Calculated properties

PBE0-D3(BJ)//ωB97X-D3(BJ) predicts that the gas-phase dissociation Hf(MeCp)Me(OMe) → Hf(MeCp)Me + OCH3 (remark: not checked against measurements) has a bond dissociation energy at 0 K of 5.13 eV. B2GP-PLYP-D3(BJ)//ωB97X-D3(BJ) predicts that gas-phase CF3CHO fragmenting into CF2CHO and atomic fluorine (parent molecule: trifluoroacetaldehyde) (remark: not checked against measurements) has a bond dissociation energy at 0 K of 4.81 eV. PBE0-D3(BJ)//ωB97X-D3(BJ) predicts that bond breaking in a free HF molecule to give neutral F and H atoms (remark: not checked against measurements) has a bond dissociation energy at 0 K of 5.63 eV. ωB97M-V//ωB97X-D3(BJ) gives the gas-phase dissociation nHexNH2 → CH3CH2CH2CH2CH2CHNH2 + H (parent molecule: hexylamine) (remark: not checked against measurements) a bond dissociation energy at 0 K of 3.86 eV.